At the DFT-HSE06 level, sodium actinium manganese oxide (NaAc3Mn2O9) (P-3m1) shows a calculated minimum direct energy gap of 4.21 eV and a calculated energy gap including spin-orbit interaction of 3.86 eV.

At the r2SCAN+rVV10 level, K5AtCl4 (R-3m) shows a calculated minimum direct energy gap of 3.37 eV, a calculated energy gap including spin-orbit interaction of 2.50 eV and a calculated E_g^dir (with SOC) of 2.50 eV.

At the DFT-HSE06 level, clinohedrite (CaZnSiO4·H2O) shows a calculated minimum direct energy gap of 5.61 eV and a calculated energy gap including spin-orbit interaction of 5.61 eV.

At the DFT-r2SCAN level, sodium zinc hydride (Na2ZnH4) (Pnma) shows a calculated minimum direct energy gap of 4.10 eV.

According to DFT-r2SCAN, Am3SbO7 (P-1) has a calculated minimum direct energy gap of 0.14 eV and a calculated energy gap including spin-orbit interaction of 0.12 eV.

According to DFT-HSE06, NaCaHgBi (F-43m) has a calculated minimum direct energy gap of 0.31 eV and a calculated energy gap including spin-orbit interaction of 0.00 eV.

According to DFT-HSE06, BaGeN2 (I-42d) has a calculated minimum direct energy gap of 4.00 eV and a calculated energy gap including spin-orbit interaction of 3.67 eV.

According to DFT-HSE06, tetragonal BaBi4Ti4O15 has a calculated minimum direct energy gap of 3.51 eV, a calculated energy gap including spin-orbit interaction of 2.61 eV and a calculated E_g^dir (with SOC) of 3.00 eV. In experiments on BaBi4Ti4O15 (orthorhombic Aurivillius, Cmc21), the optical gap is 3.2 eV (direct, UV-vis absorption). In experiments on BaBi4Ti4O15 (phase not stated), the band gap is 3.3 eV (powder).